Calculated properties

nickel bismuthide [Cmcm, orthorhombic] | DFT-r2SCAN | mean Bader charge (Ni) -0.20 e | mean Bader charge (Bi) 0.20 e
C$_{12}$H$_9$NO$_4$S$_2$ [P-1, triclinic] | r2SCAN+rVV10 | volume 10.3 Å³ per atom